Simulation summary

hexagonal aluminum monoxycarbide [P6̄m2, No. 187], pressurized to 9 GPa
functional: GW (G0W0@PBE)
calculated band gap Eg: 3.58 eV

MgHg4S5 [I-4], -3% uniaxial strain along [110]
functional: DFT-r2SCAN
calculated band gap Eg: 0.50 eV